First-principles data

compound & system & theory & remark & solute binding energy at the most stable site relative to a substitutional site in bulk Cu, negative if bound [eV] \\
\hline
S at the Σ9 (114)[1-10] symmetric tilt grain boundary in fcc Cu & one solute atom per 1.08 nm² & RPBE & the same calculation in r2SCAN missed its lab check & -0.41 \\